Simulation summary

The (10-11) surface of Ta2Fe3Ga (space group P63/mmc) was studied in r2SCAN, where its surface energy equals 2.8 J/m².

Within r2SCAN, the K2Ca2Ge2O7(10-11) surface (space group No. 162) is found to have a surface energy of 0.9 J/m².

Within r2SCAN, the (0001) face of ScVB4 (scandium vanadium boride) (space group No. 191) is found to have a surface energy of 3.5 J/m².

The (11-20) face of Y3Pd2 intermetallic (space group No. 148) was studied in r²SCAN+rVV10, where its surface energy equals 1.3 J/m².

The (11-28) face of Ba4Zn3Ga5 intermetallic (space group No. 187) was studied in r2SCAN, where its surface energy equals 0.7 J/m².

Within r2SCAN, the (11-22) surface of SrPtSi (space group P-6m2) is found to have a surface energy of 0.9 J/m².

the Hg2TeO4(010) surface (space group No. 15) was studied in r²SCAN+rVV10, where its surface energy equals 0.4 J/m².

Within r²SCAN+rVV10, the (100) surface of AlOF (space group Pnma) is found to have a surface energy of 0.6 J/m².

Within r2SCAN, the (100) face of ScPtSi (scandium platinum silicide) (space group No. 62) is found to have a surface energy of 1.8 J/m².

the ordered HgSn0.5Si0.5As2(100) surface (space group No. 82) was studied in r2SCAN, where its surface energy equals 0.6 J/m².

The (112) face of GaVO4 (gallium vanadate) (space group No. 63) was studied in r2SCAN, where its surface energy equals 0.6 J/m².

The (100) surface of Ta3Ni7 (space group P-1) (no spin) was studied in r²SCAN+rVV10, where its surface energy equals 3.1 J/m².